Computed values

Mn3NbZn8 in P3m1, no. 156 by DFT (LDA) → average DOS within approximately ±0.4 eV of the Fermi level 0.608 states/eV per atom, electron spin polarization in an energy window around E_F -41.31 %
La4Cu4As3P in Imm2, at 6 GPa by LAK → average DOS within approximately ±0.4 eV of the Fermi level 0.578 states/eV per atom
SrCu2O3 in Pmmn, no. 59 by BLYP → average DOS within approximately ±0.4 eV of the Fermi level 0.333 states/eV per atom
YRu3AlSn in P-6m2, no. 187 by LDA (VWN) → average DOS within approximately ±0.4 eV of the Fermi level 1.135 states/eV per atom
Zr2Ti3Ge4 in P2_1/c, no. 14, pressurized to 4 GPa by DFT-r2SCAN → average DOS within approximately ±0.4 eV of the Fermi level 0.569 states/eV per atom
PuSi3 in P4/mmm by PBEsol+SOC → average DOS within approximately ±0.4 eV of the Fermi level 0.909 states/eV per atom, maximum site-projected spin moment 3.778 μ_B, largest absolute orbital contribution to an atom's magnetic moment 1.401 μ_B
MnAl in P4/mmm, spins up-up-down by HSEsol → average DOS within approximately ±0.4 eV of the Fermi level 0.369 states/eV per atom, electron spin polarization in an energy window around E_F -1.02 %, maximum site-projected spin moment 3.591 μ_B [lab value: MnAl (τ, P4/mmm): ordered moment = 1.94 μB (for Mn)]
Zr2CrMnCo2 in Cmcm, no. 63, (100) in-plane biaxial strain of +3% by DFT-r2SCAN (remark: doubtful: it relaxed to a cell whose proportions differ from the given one's by over 8%) → average DOS within approximately ±0.4 eV of the Fermi level 0.734 states/eV per atom, electron spin polarization in an energy window around E_F -2.87 %, maximum site-projected spin moment 3.241 μ_B, strain-induced change in total energy 19.91 meV/atom, mean in-plane stress (negative in compression) 6.752 GPa
Mo3Sb7 in Im-3m, no. 229, +2% axial strain along [001] at fixed cross-section by DFT-PBEsol → average DOS within approximately ±0.4 eV of the Fermi level 0.834 states/eV per atom, strain-induced change in total energy 4.694 meV/atom, uniaxial stress (+ tensile, − compressive) 3.442 GPa
Ta2VFe3 in P6_3/mmc, no. 194 by MS-PBEl (remark: doubtful) → average DOS within approximately ±0.4 eV of the Fermi level 1.009 states/eV per atom, electron spin polarization in an energy window around E_F -3.76 %, maximum site-projected spin moment 1.692 μ_B
ScAgZn6 in Cmmm, Cmmm order by DFT-r2SCAN → average DOS within approximately ±0.4 eV of the Fermi level 0.398 states/eV per atom, configurational energy (P4/mmm ordering taken as zero) 43.52 meV/atom
NaPb2Fe2N3 in C2/c, no. 15 by MVS → average DOS within approximately ±0.4 eV of the Fermi level 0.456 states/eV per atom
TaFePt2 in I4/mmm, no. 139, parallel magnetic moments by DFT-r2SCAN (remark: doubtful: the average over energy may be far from the value at the Fermi level itself, and can even change the other way) → average DOS within approximately ±0.4 eV of the Fermi level 0.475 states/eV per atom
SeS2 in Pa-3, no. 205 by PBEsol+D3(BJ) → average DOS within approximately ±0.4 eV of the Fermi level 0.337 states/eV per atom, relative total energy (R-3m phase taken as zero) 200.1 meV/atom
Sc3C2Ge in P63/mmc by DFT-r2SCAN → average DOS within approximately ±0.4 eV of the Fermi level 0.571 states/eV per atom
W2MoSiC4 in P3m1, no. 156 by DFT-HSE06 → average DOS within approximately ±0.4 eV of the Fermi level 0.393 states/eV per atom
Ni3P in I-4, +2.4% uniaxial strain along [001], other dimensions held by DFT-r2SCAN → average DOS within approximately ±0.4 eV of the Fermi level 0.634 states/eV per atom, strain-induced change in total energy 4.642 meV/atom, uniaxial stress (+ tensile, − compressive) 6.194 GPa
Ge3Bi2Se6 in R3m, at 0.5 GPa by rev-vdW-DF2 → average DOS within approximately ±0.4 eV of the Fermi level 0.213 states/eV per atom
Ga6AlAsSb6 in R3m, no. 160, pressurized to 1 GPa by OFR2 → average DOS within approximately ±0.4 eV of the Fermi level 0.052 states/eV per atom
Mn3Cr5Fe3Si5 in R3m, -3% biaxial strain in the (0001) plane by r2SCAN+rVV10 (remark: doubtful: the cells may be in different spin or electronic states, so their differences needn't come from the stated change) → average DOS within approximately ±0.4 eV of the Fermi level 0.673 states/eV per atom
Y3Sc2SiTe5 in C2/m, no. 12 by DFT (LDA) → average DOS within approximately ±0.4 eV of the Fermi level 0.314 states/eV per atom
Pd9Ni2Au in P4/mmm, no. 123 by DFT-PBEsol → average DOS within approximately ±0.4 eV of the Fermi level 1.496 states/eV per atom, electron spin polarization in an energy window around E_F -32.28 %, maximum site-projected spin moment 0.827 μ_B, magnetocrystalline anisotropy energy (positive for an easy axis) 0.006 meV/atom, magnetocrystalline anisotropy energy per unit volume (positive values favor an easy axis) 0.066 MJ/m³, orbital moment of the most magnetic element 0.108 μ_B
NbTa5Mo6 in Immm, +3.6% shear strain between [001] and [010] by DFT-PBEsol → average DOS within approximately ±0.4 eV of the Fermi level 0.705 states/eV per atom, strain-induced change in total energy 4.728 meV/atom, shear stress 2.567 GPa
CMn2 in C2/m, no. 12, AFM ↑↓↑↓ by AM05 → average DOS within approximately ±0.4 eV of the Fermi level 1.173 states/eV per atom, maximum site-projected spin moment 1.378 μ_B